elementary step *Ti(NH)I → *Ti(HI)N on the N/Ti-terminated (100) surface of TiN by harmonic transition-state theory on RPBE//rev-vdW-DF2 → log10 of the forward rate constant in s⁻¹ (200 °C) -15.6, log10 of the forward rate constant in s⁻¹ (300 °C) -10.5, log10 of the forward rate constant in s⁻¹ (400 °C) -6.9, log10 of the backward rate constant in s⁻¹ (300 °C) 11.4
aqueous conversion of [Ga(CH3N5)2(OH)2(H2O)2]⁺ (octahedral, singlet, ligand bound by 2 ring N, protonated at ring N ×2) to [Ga(CH3N5)2(OH)2]⁺ (tetrahedral, singlet, ligand bound by 2 ring N, protonated at ring N ×2), balanced by liquid water; ligand, in any protonation state: 5-aminotetrazolate by PBE0-D3(BJ)/SMD//B3LYP-D4 with no outer waters (remark: not checked against measurements) → standard Gibbs energy change at 25 °C -13.1 kJ/mol
gas-phase reaction ZnH(SiH3) → ZnH + SiH3 by a collision-limit estimate on ωB97M(2)//PBE0-D3(BJ) (remark: not checked against measurements) → log10 of an upper bound on the high-pressure rate constant in s⁻¹ (200 °C) -14.6, log10 of an upper bound on the high-pressure rate constant in s⁻¹ (300 °C) -9.1, log10 of an upper bound on the high-pressure rate constant in s⁻¹ (400 °C) -5.2
LaCl3 (10-10) surface, reaction La(OiPr)* + Cl* + iPrOH(g) → La(OiPr)2* + HCl(g) at a top La atom (originally bonded to 8 Cl), surface area of 1.96 nm² per cell by rev-vdW-DF2//r2SCAN+rVV10 (remark: not checked against measurements) → reaction energy of the ligand's uptake 0.44 eV
polar orthorhombic (Pca21) Hf0.5Zr0.5O2 with N on 3.12% of the anion sites and compensating vacancies on 1.56% of the O sites, (001) layer biaxially strained by 0%, one Hf16Zr16O61N2 quasirandom cell, no configurational averaging by DFT (r2SCAN) (remark: not checked against measurements) → mean static permittivity (at fixed strain) 23.4, static permittivity normal to the film (at fixed strain) 24.7, mean optical permittivity 4.95, static permittivity along the long axis a (at fixed strain) 20.6, static permittivity along b (at fixed strain) 24.7, static permittivity along the polar axis c (at fixed strain) 24.7
CpH adsorbed on Si-terminated IrSi(011) (axes b < a < c) by rev-vdW-DF2 (remark: this method missed its lab check) → adsorption energy (negative if bound) -1.88 eV, formation energy (against CH4(g) and H2(g)) 4.12 eV
Hf in place of one Mo atom 2.4 Å below the Si-terminated Mo3Si(110) surface by rev-vdW-DF2 → height of Hf above the clean surface's top atoms -2.34 Å, displacement of Hf from the lattice site 0.05 Å, distance from Hf to the nearest Mo 2.54 Å, distance from Hf to the nearest Si 2.61 Å, Bader charge of Hf 1.09 e, largest displacement of a host atom 0.13 Å
antipolar orthorhombic (Pbca) HfO2 with Gd on 6.25% of the cation sites, Si on 3.12% of the cation sites and compensating vacancies on 1.56% of the O sites, stress-free, one quasi-random Hf29Gd2SiO63 cell by r2SCAN+rVV10 → volume per cation site 33.27 Å³
perovskite PbTiO3, (001) film at 0% biaxial strain, space group Amm2 by r2SCAN+rVV10 (remark: not checked against measurements) → strain energy relative to the stress-free cell 27.9 meV per formula unit, mean in-plane stress (positive if tensile) 0.1 GPa
the gas-phase reaction BH2(OiPr) → BH2 + OiPr by CCSD(T)//PBE0-D3(BJ) (remark: not checked against measurements) → bond dissociation enthalpy at 298 K 594.7 kJ/mol
a free-standing (101) film of 5 cation layers cut from tetragonal (P42/nmc) HfO2, indexed on a 3.6 × 3.6 × 5.2 Å cell, with 1 HF taken up on each face per 45 Å² cell by r2SCAN on r2SCAN+rVV10 geometries (remark: not checked against measurements) → surface energy (mean of both faces, relative to the crystal and free HF at 0 K) 0.46 J/m², energy relative to the bulk monoclinic (P21/c) phase and free HF at 0 K 274.9 meV per cation, energy of the crystal that it was cut from relative to the bulk monoclinic (P21/c) phase 147.5 meV per cation, energy change from the bare film (per HF taken up, negative if favorable) -2.397 eV
the gas-phase dissociation SbMe2(iPr) → SbMe(iPr) + CH3 by CCSD(T)//ωB97X-D3(BJ) (remark: not checked against measurements) → bond dissociation energy at 0 K 2.52 eV